- Al2InO6Y [Cm]: PBEsol theoretical Eg (direct) 2.730 eV
- Al2Ga2S5Se [C2]: HSE06 theoretical Eg (direct) 2.347 eV, orientationally averaged effective hole mass (harmonic average) 0.616 m_0